Calculations on La5TaNbO12 [C2] with PBEsol+DMFT yield a largest long-lived d-shell local moment in the paramagnetic state of 0.525 Bohr magnetons and a largest instantaneous d-shell magnetic moment of 1.457 Bohr magnetons.
With PBEsol+DMFT, we obtain for MgMnBi2S4Cl2 [C2/m] (remark: not the ground state) a largest long-lived d-shell local moment in the paramagnetic state of 4.802 Bohr magnetons and a largest instantaneous d-shell magnetic moment of 4.823 Bohr magnetons.